HSE06 + SOC gives the GaSb/In0.4375Al0.375Ga0.1875As0.4375Sb0.5625 heterojunction, (001) orientation, at the in-plane lattice constant of GaSb an electron barrier from GaSb into In0.4375Al0.375Ga0.1875As0.4375Sb0.5625 of -0.086 eV.
HSE06 + SOC gives the InAlSb (In content 6.25%)/In0.0625Al0.1875Ga0.75As0.25Sb0.75 heterojunction, (001) orientation, at the in-plane lattice constant of GaSb an electron barrier from In0.0625Al0.9375Sb into In0.0625Al0.1875Ga0.75As0.25Sb0.75 of -0.555 eV and a calculated band gap E_g of In0.0625Al0.1875Ga0.75As0.25Sb0.75 of 0.613 eV.
HSE06 + SOC gives the ZnSTe (Te content 93.75%)/InPSb (Sb content 31.25%) heterojunction, (110) orientation, at the in-plane lattice constant of InAs (remark: this method failed a lab check: barrier for electrons) an electron barrier from ZnS0.0625Te0.9375 into InP0.6875Sb0.3125 of -0.993 eV.
HSE06 + SOC gives the In0.25Ga0.75P0.1875Sb0.8125/In0.9375Ga0.0625P0.3125Sb0.6875 heterojunction, (001) orientation, at the in-plane lattice constant of Al0.9375Ga0.0625Sb an electron barrier from In0.25Ga0.75P0.1875Sb0.8125 into In0.9375Ga0.0625P0.3125Sb0.6875 of -0.097 eV and a calculated band gap E_g of In0.9375Ga0.0625P0.3125Sb0.6875 of 0.257 eV.
HSE06 + SOC predicts that AlP0.6875Sb0.3125/In0.4375Al0.5625P on GaAs(001) (remark: the electron barrier from the first layer into the second and hole barrier from the first layer into the second missed their lab checks) has an electron barrier from AlP0.6875Sb0.3125 into In0.4375Al0.5625P of 0.171 eV.
HSE06 + SOC gives the ZnS0.375Se0.3125Te0.3125/Al0.125Ga0.875P0.6875Sb0.3125 heterojunction, (110) orientation, at the in-plane lattice constant of GaAs (remark: this method failed a lab check: barrier for electrons) an electron barrier from ZnS0.375Se0.3125Te0.3125 into Al0.125Ga0.875P0.6875Sb0.3125 of 0.243 eV.
HSE06 + SOC predicts that the In0.25Al0.75As0.625P0.375/InP heterojunction, (001) orientation, at the in-plane lattice constant of InP has an electron barrier from In0.25Al0.75As0.625P0.375 into InP of -0.397 eV.
HSE06 + SOC gives the AlPSb (Sb content 93.75%)/InAs0.125P0.5625Sb0.3125 heterojunction, (001) orientation, at the in-plane lattice constant of GaSb an electron barrier from AlP0.0625Sb0.9375 into InAs0.125P0.5625Sb0.3125 of -0.997 eV and a calculated band gap E_g of InAs0.125P0.5625Sb0.3125 of 0.515 eV.